crystal  case  theory  remark  result
amorphous In-Ga oxide (In:Ga = 1:1)  O atom (bonded to 1 In and 2 Ga; 3.45 Å from the defect) at an O vacancy holding two H (charge 0; as two H on metals; the missing O was bonded to 2 In and 2 Ga; nearest metals Ga at 2.2 Å, Ga at 2.2 Å, In at 2.3 Å, In at 2.8 Å and In at 3.4 Å)  HSE06 on r2SCAN geometries  such values missed their lab check; a learned potential made the glass  quadrupole coupling C_Q of ¹⁷O 5.60 MHz
a-In–Ga–Zn–O with cation ratio In:Ga:Zn = 1:1:4  O atom (bonded to 4 Zn at 1.93 to 1.99 Å), pristine structure from quench run 6  LAK on r2SCAN geometries  such values missed their lab check; a learned potential made the glass  quadrupole coupling C_Q of ¹⁷O 1.12 MHz
a-GaZnO (Ga:Zn = 1:1)  O atom (bonded to 3 Ga and 1 Zn; 3.47 Å from the defect) at an O vacancy (charge +2; the missing O was bonded to 2 Ga and 1 Zn; nearest metals Zn at 1.6 Å, Ga at 2.2 Å, Ga at 2.6 Å, Zn at 3.2 Å and Ga at 3.3 Å)  r2SCAN meta-GGA  such values missed their lab check; a learned potential made the glass; includes a lasting rearrangement of the glass  quadrupole coupling C_Q of ¹⁷O 2.47 MHz; field-gradient asymmetry η 0.13
amorphous In-Ga-Zn oxide (In:Ga:Zn = 1:4:1)  O atom (bonded to 2 In and 2 Zn; to 2 In and 1 Zn without the defect; 3.49 Å from the defect) at interstitial H (charge -1; as a hydroxyl; nearest metals Zn at 2.7 Å, In at 2.7 Å, In at 3.1 Å, Zn at 3.2 Å and Ga at 3.3 Å)  LAK on r2SCAN geometries  such values missed their lab check; a learned potential made the glass; metals trap two of the electrons, and in HSE06 such forms are almost never as stable as charge +1  quadrupole coupling C_Q of ¹⁷O 1.68 MHz